Calculated properties

| crystal | space group | system | functional | remark | result |
|---|---|---|---|---|---|
| amorphous SnO2 | - | one Ne atom, at one cell's lowest site, centred 2.38 Å from the nearest atom of the undisturbed glass, closest contact Ne to O 2.49 Å, at rest | r2SCAN+rVV10 | a learned potential made the glass | rigid-host harmonic ω_max of the guest 220 1/cm; 2nd highest harmonic vibrational wavenumber of the guest in the rigid glass 150 1/cm; 3rd highest harmonic frequency from the guest-only partial Hessian 110 1/cm |
| V_N–O complex near the Si3N4/polar Al0.25Ga0.75N interface | - | 1.4 Å from the N-face Al0.25Ga0.75N (000-1) interface (interface 2) into the amorphous Si3N4 | hybrid DFT (HSE06) | one site in one model; one charge is only metastable; this method missed its lab check | (+1/0) charge transition level above the VBM of Al0.25Ga0.75N 3.91 eV |
| GaN | - | Pt atom occupying a Ga lattice site, charge +1, spin 1, about Cs symmetry, nucleus: Pt with 4 N at 1.99 to 2.11 Å, part of the defect and with the most spin | hybrid DFT (HSE06) | transition-metal guests' couplings missed their lab check; the ground state is unsure; much of the isotropic part may be the PAW potential's error; the orbital term is left out, and may be large | ¹⁹⁵Pt principal hyperfine coupling constant (smallest in magnitude) -797 MHz; middle-magnitude principal ¹⁹⁵Pt HFCC -843 MHz; ¹⁹⁵Pt principal hyperfine coupling constant (largest in magnitude) -1341 MHz; core contribution to the ¹⁹⁵Pt Fermi-contact term (A_1c) -771 MHz |
| AlN(10-10), with one OH on each top Al and one H on each top N | - | band of the bend of NH bonded to three Al (the lower in wavenumber of 2 such; 3 modes per cell) at the reacting site before the step O-H* + MoO2Cl2 → O-MoO2Cl* + HCl, 0.9 nm² cell | rev-vdW-DF2 | - | harmonic vibrational frequency (intensity-weighted average) 941 1/cm |
| ordered Mg0.125Zn0.875Se | F-43m | Re atom occupying a Mg lattice site, ordered alloy | DD-RSH-CAM | spin-orbit coupling matters here, and is left out; less sure for a partly filled d or f shell; a charge may not be stable | (+3/+2) triple donor level above the valence band 0.26 eV; (+3/+2) triple donor level below the conduction band 2.94 eV |
| AbA AbA-stacked bilayer of MoSSe (Se-Mo-S from the bottom) over MoSSe (S-Mo-Se from the bottom) | - | out-of-plane pressure of 8 GPa, stacking labeled bottom to top, anions in uppercase | HSE06-D3(BJ) on r2SCAN+rVV10 geometries | not checked against measurements; sensitive to the layer spacing, which this method didn't relax | energy (enthalpy) difference with respect to the AbA BcB configuration 402.68 meV per unit cell |
| pristine (001) facet of m-HfO2 | - | C atom (in C2H5; bonded to 3 H and C) of reacted AlEt3 (split into C4H10Al (on Hf and O) and C2H5 (on Hf)), coverage 0.95 × 10¹⁴ cm⁻² | r2SCAN+rVV10 | the surface is metastable, as it has a lower form; other products may be lower | C–H bond length 1.09 angstrom; d(C–C) 1.53 angstrom; z − z(top heavy atom of the adsorbate-free surface) 1.5 angstrom |
| reaction Al(N(CH3)2)3Cl* → Al(N(CH3)2)3* + Cl* on Al-terminated D023-ZrAl3(110) | - | - | harmonic transition-state theory on optB88-vdW//rev-vdW-DF2 | the same calculation in rev-vdW-DF2 missed its lab check on barriers | log10(k_1/s⁻¹), forward step, T = 200 °C 6.7; log10(k_1/s⁻¹), forward step, T = 300 °C 8.0; log10(k_1/s⁻¹), forward step, T = 400 °C 8.9; log10 of the backward rate constant in site⁻¹ s⁻¹ at 300 °C and unit coverages 3.6 |
| P-AlS/PtS2 with GaSe-type AlS above PtS2, AbC BccB stacking | - | stacking written from the bottom layer up, anion sites capitalized, lattice mismatch fully accommodated by strain | optB86b-vdW | not checked against measurements | energy relative to AbC AbbA stacking 5.46 meV per unit cell; interlayer distance between facing atomic planes 3.098 angstrom; electrostatic potential jump from the vacuum below to the vacuum above 132.3 mV; in-plane rigid-layer mode frequency 17.9 1/cm; out-of-plane rigid-layer mode frequency 36.2 1/cm |
| vacancy-compensated Ga-doped ZrO2 (monoclinic, P21/c) with 6.25% Ga on cation sites and 1.56% vacancies on O sites | - | epitaxial constraint: polar phase (001), biaxial strain 0%, orientation of lowest energy for this phase, 1 SQS, Zr30Ga2O63 | DFT-LDA | not checked against measurements | film energy relative to the polar orthorhombic phase (Pca2_1) film -24.9 meV per formula unit |
| bare anatase TiO2(101) | - | surface O atom (bonded to 2 Ti, and to Mg of the adsorbate; level with the adsorbate-free surface's top heavy atom; one of 2 alike) beside intact adsorbed MgCp2, coverage 0.86 per nm² | r2SCAN on r2SCAN+rVV10 geometries | partly dissociated, with a bond stretched by over 18% | atoms-in-molecules (AIM) charge on O in the ground state -1.21 e; QTAIM charge of O in the presence of the core hole, including the hole's charge -0.78 e; CLS_max − CLS_min for O 1s over like atoms (initial state) 0.18 eV |
| t-ZrO2 (101) slab in vacuum (P42/nmc, 6 cation layers) | - | orientation referred to a 3.6 Å × 3.6 Å × 5.2 Å cell, uncovered faces, each 45 Å² cell containing 2 Ga in place of central-layer Zr plus 1 O vacancy | r2SCAN+rVV10 | not checked against measurements; the doped film is only metastable; the k-mesh can miss a band edge | ionization energy of the surface with the higher vacuum level 7.16 eV; ionisation energy I measured to the lower of the slab's two vacuum levels 7.08 eV; electron affinity (E_vac − E_C), higher-E_vac face 3.28 eV; electron affinity relative to the lower of the film's two vacuum levels 3.21 eV; theoretical band gap (counting any surface states) 3.88 eV |